DFT results

formula & case & theory & remark & result \\
\hline
clean Cu(111) & reaction Ru(chd)(CO)3 → Ru(chd)(CO)2* + CO* (Ru(chd)(CO)3 = tricarbonyl(1,3-cyclohexadiene)ruthenium) at a full inhibitor layer of acetic acid (bound by AcOH → C2H3O2* + ½ H2; 6.7 per nm²), less one molecule per cell,, 1.48 nm² periodic slab model & r2SCAN+rVV10 & not checked against measurements; an unconfirmed saddle & saddle-point energy relative to the isolated reactants 1.01 eV; E$_a$ from the adsorbed state 1.69 eV; shift of the transition-state energy by the inhibitor, inhibited less uninhibited surface, each at its best site 2.06 eV \\
clean Co(0001) & tetrakis(dimethylamido)hafnium adsorbed on a full inhibitor layer of butylphosphonic acid (bound by BuPO3H2 → PC4H10O3* + ½ H2; 5.4 per nm²), less one molecule per cell,, 1.47 nm² periodic slab model & transition-state theory on optB88-vdW//r2SCAN+rVV10 & not checked against measurements; with estimated vibrations & log10[k$_{des}$,mol (s⁻¹)] at 150 °C 9.0; log10[k$_{des}$,mol (s⁻¹)] at 250 °C 10.9; log10[k$_{des}$,mol (s⁻¹)] at 350 °C 12.2 \\
clean W(110) & reaction MoOCl4 → MoOCl3* + Cl* at a full inhibitor layer of aniline (bound by aniline → C6H6N* + ½ H2; 2.7 per nm²), 1.48 nm² periodic slab model & r2SCAN+rVV10 & - & Bader charge of the reacting Mo atom at the transition state 1.86 e; Bader charge of the reacting Cl atom at the transition state -0.64 e \\
bare TiN(100) slab & reaction Ru(tmm)(CO)3 → Ru(tmm)(CO)2* + CO* (Ru(tmm)(CO)3 = tricarbonyl(trimethylenemethane)ruthenium) at a full inhibitor layer of isopropanol (bound by iPrOH → C3H7O* + ½ H2; 5.0 per nm²), 1.78 nm² periodic slab model & optB88-vdW//r2SCAN+rVV10 & not checked against measurements & saddle-point energy relative to the isolated reactants 1.71 eV; E$_a$ from the adsorbed state 2.27 eV; shift of the transition-state energy by the inhibitor, inhibited less uninhibited surface, each at its best site 2.28 eV; ΔE, separated reactants → adsorbed products 0.57 eV \\
clean Ru(0001) & bis(1-dimethylamino-2-propoxo)copper adsorbed, 1.57 nm² supercell, gas pressure 10 Pa & transition-state theory on optB88-vdW//r2SCAN+rVV10 & not checked against measurements; the adsorbed molecule has a nearly broken bond & log10 θ$_{mol}$,eq (fractional, non-reactive) at 250 °C 0.0 \\
fully H-covered 4H-SiC(0001) with one adatom on each top Si site & reaction Ru(dmbd)(CO)3 → Ru(dmbd)(CO)2* + CO (Ru(dmbd)(CO)3 = tricarbonyl(2,3-dimethylbutadiene)ruthenium), 0.98 nm² supercell, gas pressure 10 Pa & transition-state theory on r2SCAN+rVV10 & this method missed its lab check on sticking probabilities; on the hexagonally stacked one of this polytype's two terraces & Arrhenius parameter E$_a$ for the rate constant from the adsorbed state at 250 °C 1.74 eV; log10 of the prefactor of the reaction from the adsorbed state in s⁻¹ at 250 °C 13.6; log10 of the rate constant from the adsorbed state in s⁻¹ at 250 °C -3.1; log10 of the reverse rate constant in s⁻¹ at 250 °C 10.0; log10 of the reactive sticking probability at 250 °C -17.5 \\
OH-covered Cu$_2$O(100) (5.6 bridging OH per nm²), a model for native Cu oxide & H2O adsorbed on a full inhibitor layer of ethanol (bound by EtOH + OH* → C2H5O* + H2O; 5.6 per nm²), 1.43 nm² periodic slab model & HSE06-D3(BJ)//r2SCAN+rVV10 & r2SCAN+rVV10 missed its lab check on layers' densities and losses & adsorption energy of the intact molecule, negative when bound -0.10 eV \\
bare Mo(110) & reaction ZnEt2 → C4H9Zn* + H* (by C-H scission; ZnEt2 = diethylzinc) at a full inhibitor layer of butanethiol (bound by BuSH → C4H9S* + ½ H2; 5.9 per nm²), less one molecule per cell,, 1.54 nm² cell & rev-vdW-DF2//r2SCAN+rVV10 & not checked against measurements; other bonds change too & ΔE, separated reactants → adsorbed products -1.46 eV \\